When an O atom (of a hydroxyl; neighbours Ga at 1.87 Å (which has 5 O), In at 2.10 Å (6 O); H at 0.995 Å; 1.0 Å from the defect) at interstitial H (charge +1; as a hydroxyl; nearest metals Ga at 2.3 Å, In at 2.6 Å, Ga at 2.6 Å, Zn at 2.7 Å and Ga at 2.9 Å) in InGaZnO$_{4}$ (amorphous) (1 eV broadening, energy scale calibrated to ZnO's measured peak) is calculated with r2SCAN with a full core hole (remark: not checked against measurements; a learned potential made the glass), the σ$_{peak}$ of the O K-edge absorption (single peak) is 1.53 Mb. We ran r2SCAN with a full core hole on an O atom (neighbours In at 2.08 Å (which has 5 O), In at 2.11 Å (5 O), In at 2.11 Å (6 O)) in amorphous InGaZnO_x (In/Ga/Zn molar ratio 2/1/2) (defect-free, quenched sample 2, 1 eV broadening, energy scale calibrated to ZnO's measured peak) (remark: not checked against measurements; a learned potential made the glass) and found that its O K-edge XAS peak cross-section (1st of 2 peaks) is 1.04 Mb and its O K-edge absorption cross section at the 2nd of 2 peaks is 0.73 Mb. When an O atom (neighbours In at 2.11 Å (which has 5 O), In at 2.25 Å (6 O), In at 2.25 Å (5 O), In at 2.30 Å (5 O)) in amorphous In-Ga-Zn oxide (In:Ga:Zn = 10:1:1) (defect-free, quenched sample 4, 1 eV broadening, energy scale calibrated to ZnO's measured peak) is calculated with LAK with a full core hole on r2SCAN geometries (remark: not checked against measurements; a learned potential made the glass), the O K-edge XAS peak cross-section (1st of 3 peaks) is 1.16 Mb, the O K-edge absorption cross section at the 2nd of 3 peaks is 0.78 Mb and the σ$_{peak}$ (O K-edge XAS, peak 3 of 3) is 0.57 Mb. We ran r2SCAN with a full core hole on an O atom (neighbours Ga at 1.92 Å (which has 4 O), Zn at 2.16 Å (4 O), In at 2.20 Å (5 O), In at 2.25 Å (5 O)) in amorphous InGaZnO_x (In/Ga/Zn molar ratio 5/1/6) (defect-free, quenched sample 2, 1 eV broadening, energy scale calibrated to ZnO's measured peak) (remark: not checked against measurements; a learned potential made the glass) and found that its σ$_{peak}$ of the O K-edge absorption (single peak) is 1.31 Mb. We ran LAK with a full core hole on r2SCAN geometries on an O atom (neighbours Zn at 1.99 Å (which has 4 O), Ga at 2.10 Å (6 O), In at 2.16 Å (6 O), In at 2.23 Å (5 O)) in amorphous InGaZnO_x (In/Ga/Zn molar ratio 4/1/1) (defect-free, quenched sample 4, 1 eV broadening, energy scale calibrated to ZnO's measured peak) (remark: not checked against measurements; a learned potential made the glass) and found that its O K-edge XAS peak cross-section (1st of 2 peaks) is 1.00 Mb and its O K-edge absorption cross section at the 2nd of 2 peaks is 0.68 Mb.